r2SCAN+U run on Ni4O(PO4)2 in P21/c finished: effective density of valence states at 300 K = 2.5e+20 per cm³, distance to the next valence band of its spin = 0.00 eV, distance to the valence top of the other spin = 0.11 eV
r²SCAN run on CrGa2Ru3 in No. 123 finished: formation energy = -0.23 eV/atom
r²SCAN run on AgIrF7 in Pnma finished: sizes of spin moments (with spin-orbit coupling, Ag) = 0.33 μB, sizes of spin moments (with spin-orbit coupling, Ir) = 0.83 μB
r²SCAN run on Pt2Si2Sm in No. 129 finished: absorption of a small sphere in water (400 to 700 nm) = 20 μm²/μm³, absorption of a small sphere in water (700 to 1350 nm) = 7.5 μm²/μm³